DFT results

We ran DFT (LDA) on Hf1 Si1 (space group Fm-3m, no. 225) and found that its density of states within about 0.4 eV of the Fermi level is 0.274 states/eV per atom.
When the neutral In(i) defect in Ag1 In3 Pt2 Y3 (space group P31m, no. 157) (27 atoms per supercell) is calculated with r2SCAN-L, the density of states within about 0.4 eV of the Fermi level is 0.419 states/eV per atom.
We ran DFT (PBEsol) on Ca2 F8 Rh1 (space group C2/m, no. 12) and found that its density of states within about 0.4 eV of the Fermi level is 0.355 states/eV per atom, its spin polarisation near the Fermi level is -68.49 % and its largest spin moment on one atom is 0.555 μB.
We ran DFT (PBEsol) on the Br(O) defect in Fe2 O3 (space group R-3c, no. 167) (1 out of 24) and found that its density of states within about 0.4 eV of the Fermi level is 0.764 states/eV per atom, its spin polarisation near the Fermi level is -68.69 % and its largest spin moment on one atom is 0.923 μB.
When the As(Ge) defect (4-fold site) in Cu1 Ge2 Zr1 (space group P4/nmm, no. 129) (1 out of 16) is calculated with DFT (PBEsol), the density of states within about 0.4 eV of the Fermi level is 0.341 states/eV per atom.
When Al4 As3 N1 (space group C2, no. 5) is calculated with DFT (r2SCAN), the density of states within about 0.4 eV of the Fermi level is 0.115 states/eV per atom.
We ran OFR2 on Ir1 Pd2 Zn5 (space group I4/mmm, no. 139) and found that its density of states within about 0.4 eV of the Fermi level is 0.298 states/eV per atom.
We ran TM on the neutral Pd(Pt) defect (site 3 of 5) in Ga1 Pd3 Pt12 (space group P4/mmm, no. 123) (32 atoms per supercell) and found that its density of states within about 0.4 eV of the Fermi level is 1.264 states/eV per atom.
We ran DFT (r2SCAN) on the Co(Ir) defect in A15 Nb3Ir (1 out of 8) and found that its density of states within about 0.4 eV of the Fermi level is 0.724 states/eV per atom.
We ran WC on Ag2 Ga9 Mg3 (space group C2/m, no. 12) (remark: doubtful) and found that its density of states within about 0.4 eV of the Fermi level is 0.278 states/eV per atom.
We ran BEEF-vdW on the Mn(Nb) defect in C4 Hf2 Nb1 W1 (space group P-1, no. 2) (1 out of 4) (remark: doubtful: the run may have ended in a false, metastable or unconverged electronic or spin state) and found that its density of states within about 0.4 eV of the Fermi level is 0.384 states/eV per atom, its net spin moment of the cell is 0.000 μB and its largest spin moment on one atom is 0.002 μB.
When Al2 In1 Ir2 Ni1 Ti3 (space group Amm2, no. 38) is calculated with r2SCAN+rVV10, the density of states within about 0.4 eV of the Fermi level is 0.359 states/eV per atom.
When Al1 Mo1 N1 Ti1 (space group P-3m1, no. 164) is calculated with r2SCAN+SOC, the density of states within about 0.4 eV of the Fermi level is 0.600 states/eV per atom.
When the Au(Rh) defect in Co2 Rh1 Ti1 (space group P4/mmm, no. 123) (1 out of 8) is calculated with hybrid DFT (HSE06), the density of states within about 0.4 eV of the Fermi level is 0.469 states/eV per atom.
We ran hybrid DFT (HSE06) on the neutral V(N) defect (site 2 of 3) in C2 N3 Nb3 Ta2 (space group P3m1, no. 156) (40 atoms per supercell) and found that its density of states within about 0.4 eV of the Fermi level is 0.342 states/eV per atom.
We ran DFT (r2SCAN) on the neutral Vac(Fe) defect (8-fold site) in Al3 Fe4 V1 (space group P4/mmm, no. 123) (32 atoms per supercell) (remark: doubtful) and found that its density of states within about 0.4 eV of the Fermi level is 0.454 states/eV per atom, its spin polarisation near the Fermi level is -25.17 %, its net spin moment of the cell is 5.595 μB and its largest spin moment on one atom is 2.184 μB.
When the neutral Ga(Ru) defect in Ga1 Ru1 Sr2 (space group R3m, no. 160) (28 atoms per supercell) is calculated with DFT (PBEsol), the density of states within about 0.4 eV of the Fermi level is 0.725 states/eV per atom.
When the Fe(Re) defect (11-fold site) in P4 Re3 (space group P-1, no. 2) (1 out of 15) is calculated with hybrid DFT (HSE06), the density of states within about 0.4 eV of the Fermi level is 0.291 states/eV per atom.
When the Co(Ru) defect in C2 Mn1 Ru1 Y1 (space group I-4m2, no. 119) (1 out of 5) is calculated with DFT (PBEsol), the density of states within about 0.4 eV of the Fermi level is 0.608 states/eV per atom, the spin polarisation near the Fermi level is -15.46 % and the largest spin moment on one atom is 1.256 μB.
When Pd substituting for Co in MgY2CoC (space group P4/mmm) (1 in 6) is calculated with optPBE-vdW, the density of states within about 0.4 eV of the Fermi level is 0.632 states/eV per atom.
We ran v2-sregTM on Y3NiAl3Ge2 (space group P31m) and found that its density of states within about 0.4 eV of the Fermi level is 0.447 states/eV per atom.
We ran DFT (PBEsol) on the neutral V(W) defect (site 5 of 6) in Hf1 Ti1 W14 (space group Cmmm, no. 65) (32 atoms per supercell) and found that its density of states within about 0.4 eV of the Fermi level is 0.600 states/eV per atom.
We ran DFT (PBEsol) on a neutral Fe vacancy in MnFe2PtNi12 (space group I4/mmm) (32-atom cell) and found that its density of states within about 0.4 eV of the Fermi level is 1.126 states/eV per atom, its spin polarisation near the Fermi level is -37.85 %, its net spin moment of the cell is 30.57 μB and its largest spin moment on one atom is 3.384 μB.
We ran vdW-DF-cx on the neutral Y(La) defect in La2 Mg1 O1 Y1 (space group P4/mmm, no. 123) (30 atoms per supercell) and found that its density of states within about 0.4 eV of the Fermi level is 0.865 states/eV per atom.